formula; symmetry; case; method; result
olivine LiMnPO4; -; (001)-plane biaxial strain: +2.4%; PET-OMat-S (machine-learned potential); "E(ε) − E(0) 6.751 meV per atom; average in-plane stress (tensile positive) 3.934 GPa"
D022 VAl3; -; -; rSCAN; "electronic density of states near the Fermi level (within about 0.2 eV) 0.158 states/eV per atom; mean carrier speed at the Fermi energy 2.240 10⁵ m/s"
WSSe; -; 2D sheet; HSE; calculated electronic band gap 2.38 eV
Ga2AlPSb2; P3m1, no. 156; -; PET-OMat-S (machine-learned potential); "Hill shear modulus 30.32 GPa; polycrystalline Young's modulus (Hill) 76.11 GPa; single-crystal elastic constant C11 95.02 GPa; single-crystal elastic constant C12 32.32 GPa; single-crystal elastic constant C13 25.53 GPa; single-crystal elastic constant C33 109.8 GPa"